DFT results

Formula & Symmetry & Case & Functional & Result \\
\hline
Hf$_2$SSe$_2$Te & No. 156 & (0001) biaxial strain, ε = +2.4% & SCAN & mean density of states in a window of roughly ±0.2 eV centred on E$_F$ 0.115 states/eV per atom \\
Re$_3$Se$_5$S & - & atomically thin sheet & LDA & mean density of states in a window of roughly ±0.2 eV centred on E$_F$ 0.889 states/eV per atom; highest spin moment of any atom 0.005 μ_B \\